Computed values

According to ωB97M-V//ωB97X-D3(BJ), gaseous CoOF2⁻ (anion of: difluorooxocobalt) has a ground-state spin multiplicity of 5.

At the ωB97M-V//ωB97X-D3(BJ) level, gaseous FeCp(NH2)⁻ (anion of: amido(cyclopentadienyl)iron) shows a ground-state spin multiplicity of 4.

At the ωB97M-V//ωB97X-D3(BJ) level, gaseous PdH2⁻ (anion of: palladium dihydride) shows a ground-state spin multiplicity of 2.

At the ωB97M-V//ωB97X-D3(BJ) level, gaseous CMe⁺ (cation of: methylcarbon) shows a ground-state spin multiplicity of 1.

At the ωB97M-V//ωB97X-D3(BJ) level, gaseous W(CO)2(NO)⁻ (anion of: dicarbonyl(nitrosyl)tungsten) (remark: a ground state's spin is unsure; spin-contaminated) shows a ground-state spin multiplicity of 1.

At the ωB97M-V//ωB97X-D3(BJ) level, gaseous IrHCl2 (name: dichlorohydridoiridium) shows a ground-state spin multiplicity of 3.

According to ωB97M-V//ωB97X-D3(BJ), gaseous V(O)Me (name: methyloxovanadium) has a ground-state spin multiplicity of 3.

According to ωB97M-V//ωB97X-D3(BJ), gaseous WO2(OH)⁻ (anion of: hydroxodioxotungsten) has a ground-state spin multiplicity of 1.

According to ωB97M-V//ωB97X-D3(BJ), gaseous TiMe2⁻ (anion of: dimethyltitanium) (remark: spin-contaminated) has a ground-state spin multiplicity of 2.

According to ωB97M-V//ωB97X-D3(BJ), gaseous MoCp2(NH2) (name: amidobis(cyclopentadienyl)molybdenum) has a ground-state spin multiplicity of 2.

According to ωB97M-V//ωB97X-D3(BJ), gaseous TiOI⁻ (anion of: iodooxotitanium) has a ground-state spin multiplicity of 3.

According to ωB97M-V//ωB97X-D3(BJ), gaseous NiH(acac)⁺ (cation of: (acetylacetonato)hydridonickel) has a ground-state spin multiplicity of 2.

At the ωB97M-V//ωB97X-D3(BJ) level, gaseous AsN (name: arsenic mononitride) shows a ground-state spin multiplicity of 1.

At the ωB97M-V//ωB97X-D3(BJ) level, gaseous FeCp(SiH3)(CO)2⁻ (anion of: dicarbonyl(cyclopentadienyl)(silyl)iron) shows a ground-state spin multiplicity of 2.

According to ωB97M-V//ωB97X-D3(BJ), gaseous Nb(O)H (name: hydridooxoniobium) has a ground-state spin multiplicity of 3.

According to ωB97M-V//PBE0-D3(BJ), gaseous CoEt(CO)4 has a ground-state spin multiplicity of 1.

At the ωB97M-V//ωB97X-D3(BJ) level, gaseous CoOI2⁺ (rearranged, cation of: diiodooxocobalt) shows a ground-state spin multiplicity of 5.

At the ωB97M-V//ωB97X-D3(BJ) level, gaseous CH2C(O)OH shows a ground-state spin multiplicity of 2.

At the ωB97M-V//PBE0-D3(BJ) level, gaseous GaF shows a ground-state spin multiplicity of 1.

According to ωB97M-V//ωB97X-D3(BJ), gaseous Ir(thd)(CO)⁻ (anion of: carbonyl(2,2,6,6-tetramethyl-3,5-heptanedionato)iridium) has a ground-state spin multiplicity of 2.

According to ωB97M-V//ωB97X-D3(BJ), gaseous CoCp(CO)(PH3)⁺ (cation of: carbonyl(cyclopentadienyl)(phosphine)cobalt) has a ground-state spin multiplicity of 2.

According to ωB97M-V//ωB97X-D3(BJ), gaseous MoCp(CO)⁻ (anion of: carbonyl(cyclopentadienyl)molybdenum) (remark: a ground state's spin is unsure) has a ground-state spin multiplicity of 5.

According to ωB97M-V//ωB97X-D3(BJ), gaseous MoCp2Me⁻ (anion of: bis(cyclopentadienyl)(methyl)molybdenum) has a ground-state spin multiplicity of 1.

At the ωB97M-V//ωB97X-D3(BJ) level, gaseous Hf(NCO) (name: (isocyanato)hafnium) shows a ground-state spin multiplicity of 2.

At the ωB97M-V//ωB97X-D3(BJ) level, gaseous MnH(CO)3⁺ (cation of: tricarbonylhydridomanganese) (remark: a ground state's spin is unsure) shows a ground-state spin multiplicity of 6.

At the ωB97M-V//ωB97X-D3(BJ) level, gaseous Sc(MeCp)⁺ (cation of: (methylcyclopentadienyl)scandium) shows a ground-state spin multiplicity of 2.

According to ωB97M-V//ωB97X-D3(BJ), gaseous MoO2(NEt2)⁺ (cation of: (diethylamido)dioxomolybdenum) has a ground-state spin multiplicity of 1.

According to ωB97M-V//ωB97X-D3(BJ), gaseous GeH(NMe2)2⁺ (cation of: bis(dimethylamido)hydridogermanium) has a ground-state spin multiplicity of 1.

According to ωB97M-V//ωB97X-D3(BJ), gaseous W(N2)⁻ (anion of: (dinitrogen)tungsten) (remark: a ground state's spin is unsure; spin-contaminated) has a ground-state spin multiplicity of 4.

At the ωB97M-V//ωB97X-D3(BJ) level, gaseous Ru(NH2)⁺ (cation of: amidoruthenium) shows a ground-state spin multiplicity of 5.

At the ωB97M-V//ωB97X-D3(BJ) level, gaseous RuI2(CO)3 (name: tricarbonyldiiodoruthenium) shows a ground-state spin multiplicity of 1.

At the ωB97M-V//ωB97X-D3(BJ) level, gaseous MoMeF3 (name: trifluoro(methyl)molybdenum) shows a ground-state spin multiplicity of 3.